weberite-type La₃TaO₇, -3% uniaxial deformation along [010] / r²SCAN / low-frequency dielectric constant: 41.3
CsRbCa2Sb2 (space group P4mm) / GGA-PBEsol / low-frequency dielectric constant: 11.7
beta-Si3N4 (space group P63/m), -2.25% uniaxial strain along [11-20], other dimensions held / r²SCAN / low-frequency dielectric constant: 7.7; vs lab value: unstrained Si3N4 (β, P63/m): static permittivity 7.9 (ceramic, 298 K)
Be4 S1 Se3 (space group Amm2, No. 38) / r²SCAN / low-frequency dielectric constant: 7.3
Mg4 Se5 Zn1 (space group I4̄m2, No. 119) / r²SCAN / low-frequency dielectric constant: 7.2
F6 Rh1 Sb1 (space group R3̄, No. 148) / GGA-PBEsol / low-frequency dielectric constant: 12.4
lead hafnium oxide (PbHfO₃) (space group R3̄, No. 148) / GGA-PBEsol / low-frequency dielectric constant: 16.7; vs lab value: PbHfO3 (perovskite): static permittivity 100
Ag2 Hf1 O6 W1 (space group R3̄, No. 148), at the lattice parameters of Na₂HfWO₆ / GGA-PBEsol / low-frequency dielectric constant: 108.2